Simulation summary

formula  symmetry  functional  result
monoclinic ordered K$_{1.5}$Na$_{0.5}$AgAs  Pm, No. 6  r2SCAN+rVV10  electron DOS mass m$_{de}$ 0.37 m_0; CB effective density of states at 300 K 5.6e+18 cm⁻³; energy separation between the two lowest conduction bands 0.29 eV; hole mass 2.0 m_0; m*$_{DOS}$,h 1.9 m_0; valence band effective density of states N$_{v}$ at 300 K 6.8e+19 cm⁻³
tetragonal MgRhPtSn intermetallic  I-4m2, No. 119  r2SCAN  reflectivity at 450 nm 45 %; reflectivity at 550 nm 45 %; reflectivity at 633 nm 49 %; reflectivity at 650 nm 51 %
rhombohedral CsYBe$_{2}$Cl$_{8}$ (cesium yttrium beryllium chloride)  R-3, No. 148  r2SCAN+rVV10  distance between the nearest beryllium and chlorine atoms 1.93 Å; distance between the nearest yttrium and chlorine atoms 2.65 Å; distance between the nearest cesium and chlorine atoms 3.59 Å
Y5TeSe5  C2/m  r2SCAN+rVV10  Y 4d contribution to N(E$_{F}$) in states per eV per Y atom 0.63; Te 5s contribution to N(E$_{F}$) in states per eV per Te atom 0.004; Te 5p contribution to N(E$_{F}$) in states per eV per Te atom 0.074; Se 4p contribution to N(E$_{F}$) in states per eV per Se atom 0.061